{"formula": "Nb2PtAl3(10-10) slab", "sg": "P63/mmc, no. 194", "case": "thickness t = 13.5 Å", "xc": "BEEF-vdW", "density of states within about 0.2 eV of the Fermi level [states/eV per atom]": 0.533}